Simulation summary

At the rev-vdW-DF2//r2SCAN+rVV10 level, bis(cyclopentadienyl)dihydridomolybdenum adsorbed on a full inhibitor layer of acetic acid (bound by AcOH → C2H3O2* + ½ H2; 7.4 per nm²), less one molecule per cell, on bare W(110) surface (1.48 nm² supercell) (remark: not checked against measurements) shows a molecular ΔE_ads (negative for binding) of -0.37 eV.
At the r2SCAN+rVV10 level, an I atom (in a molecule with no bond to the surface; accepting 2 H bonds from O) of intact adsorbed SiH2I2 on amorphous Al₂O₃ with 7.2 OH groups/nm² (coverage = 0.90/nm2) (remark: one small patch, and a learned potential made the glass; the surface is metastable, as it has a lower form; partly dissociated, with a bond stretched by over 18%; a bond of the surface opens) shows a minimum H···A hydrogen-bond distance with this atom as acceptor A and O as donor of 2.51 Å and a height along the surface normal, measured from the adsorbate-free slab's topmost heavy atom of 0.6 Å.